* trigonal Te(0001) (space group P3_121, no. 152), film 7.9 angstroms in thickness: DFT (LDA) WF 5.24 eV; vs experimental value: Te (P3121): work function 4.73 eV (approximate, photoelectric threshold)
* TaW (space group Cmme), (110) surface, 9.2 Å film: DFT-PBEsol WF 4.11 eV
* L21 NbRu2Al(110), film 6.6 angstroms in thickness: DFT-PBE WF 4.50 eV
* CoTe2 (space group P-3m1, no. 164), free-standing 2D crystal, thickness 1 layer: DFT (LDA) WF 5.08 eV